BiSe2 (C2/m), (31-2) surface / r2SCAN+rVV10 / specific surface energy 0.45 J/m²
(010)-oriented FeMg2NdO6 surface (Pc, No. 7) / r2SCAN+U / specific surface energy 1.12 J/m²
(001)-oriented As3BaRh5 surface (Cmcm, No. 63) / r2SCAN / specific surface energy 1.22 J/m²
(0001)-oriented AgC3Ti4 surface (P63/mmc, No. 194) / r2SCAN / specific surface energy 1.18 J/m²
(10-11)-oriented CuGeHo3S7 surface (P63, No. 173) / r2SCAN / specific surface energy 0.76 J/m²
Ta2Co21B6 (Fm-3m), (111) surface / r2SCAN / specific surface energy 2.75 J/m²
(201)-oriented Ba2Cu2O3 surface (C2/m, No. 12) / r2SCAN / specific surface energy 0.61 J/m²
(103)-oriented CTi3 surface (Immm, No. 71) / r2SCAN / specific surface energy 1.97 J/m²
(010)-oriented Ag2HgS3SeSi surface (Cm, No. 8) / r2SCAN / specific surface energy 0.34 J/m²
ω-Zr (P6/mmm), (10-10) surface / r2SCAN / specific surface energy 2.05 J/m² [expt.: Zr (α (hcp), P63/mmc): mean surface energy = 1.9 J/m²]
(2-21)-oriented Ni9O10 surface (P-1, No. 2) / r2SCAN / specific surface energy 1.11 J/m²
MnNiSi2 (P21), (210) surface / r2SCAN / specific surface energy 1.73 J/m²